DFT results

HSE06 hybrid DFT predicts that Cs$_{4}$Mg$_{2}$SnSi (space group Amm2) has a bulk modulus of 12 GPa.
vdW-DF-cx gives SrHOI (space group C2/m) a bulk modulus of 25 GPa.
PBEsol+D4 predicts that Ba$_{3}$SiS$_{5}$ (space group P-43m) has a bulk modulus of 46 GPa.
GAM gives Be$_{2}$Si$_{2}$AsP$_{3}$ (space group C2) a bulk modulus of 88 GPa.
MACE-MPA-0 (machine-learned potential) gives Ti4WCo3 (space group P4/mmm) a bulk modulus of 173 GPa.
GGA-PBEsol predicts that AgCu$_{9}$ (space group P4/mmm) has a bulk modulus of 161 GPa.
PET-OMAD-S (machine-learned potential) gives In$_{4}$Al$_{2}$P$_{3}$Sb$_{3}$ (space group R3) a bulk modulus of 54 GPa.
MEAM (force field) gives FeCo$_{4}$Ni (space group P3m1) a bulk modulus of 205 GPa.